Computed values

- wurtzite GaN (space group P6_3mc), native N interstitial, charge +1, spin 1, about Cs symmetry, nucleus: Ga with 4 N at 1.92 to 1.95 Å, 4.56 Å from the atom with the most spin, mean of 2 alike: PBEsol on HSE06 geometries quadrupole coupling eQVzz/h of ⁶⁹Ga -6.86 MHz, net spin on the atom (in its Voronoi cell) 0.004 electrons